Calculated properties

r²SCAN gives the PtMg6 (221) surface (Cmcm) an E_surf of 0.9 J/m2.
r2SCAN+rVV10 gives the (100) surface of arsenopyrite-type RuSbTe (P21/c) an E_surf of 1.2 J/m2.
r²SCAN gives the (110) surface of Nb4NiGe (I422) (no spin) an E_surf of 2.6 J/m2.
r2SCAN+rVV10 predicts that the (111) surface of eta carbide (Fe2C) has an E_surf of 2.4 J/m2.
r²SCAN predicts that the Zn3Hf2 (001) surface (Cmcm) has an E_surf of 1.8 J/m2.
r²SCAN gives the Co12Lu2P7 (11-20) surface (P-6) an E_surf of 2.2 J/m2.
r²SCAN gives the ZrHf2N4 (302) surface (Pnma) an E_surf of 1.9 J/m2.
r²SCAN gives the Pd8Ge2Si (010) surface (C2/m) an E_surf of 1.5 J/m2.
r²SCAN gives the IrRh8 (211) surface (I4/mmm) an E_surf of 2.6 J/m2.
GGA-PBEsol gives the Ag2CaGe2 (101) surface (I4/mmm) an E_surf of 0.9 J/m2.
r²SCAN predicts that the VSc6O12 (0001) surface (R-3) has an E_surf of 0.8 J/m2.
r²SCAN predicts that the ordered BeSnAs1.5P0.5 (111) surface (C2) (remark: may be polar) has an E_surf of 0.9 J/m2.
r²SCAN gives the (101) surface of Mn6FeCo (P4/mmm) an E_surf of 2.1 J/m2.
r²SCAN predicts that the (101) surface of Ta4FeGa (P4/mcc) has an E_surf of 2.7 J/m2.
r²SCAN gives the SnCdAsP (001) surface (I2_12_12_1) (remark: may be polar) an E_surf of 1.0 J/m2.
r2SCAN+rVV10 gives the (210) surface of Cs2NaBiBr6 (Fm-3m) an E_surf of 0.2 J/m2.